First-principles data

With r2SCAN, we obtain for YBaSe₂F (space group P4/mmm) ((001)-plane biaxial strain: -3%, cell clamped out of plane) a total (electronic + ionic) dielectric constant of 22.7.
Calculations on AlLaZnIn2 (space group I-4m2) with PET-MAD-S 1.6 (machine-learned potential) yield an elastic constant C11 of 111.5 GPa, an elastic constant C12 of 39.04 GPa, an elastic constant C13 of 57.91 GPa, an elastic constant C33 of 112.1 GPa and an elastic constant C44 of -596.2 GPa.
With PET-OMat-S (machine-learned potential), we obtain for Al₆CoRu₅ (space group P4/mmm) a ΔE_f of -0.62 eV per atom.
With LDA, we obtain for L12 Ni₃Cr a net magnetization of 0.54 μ_B/atom.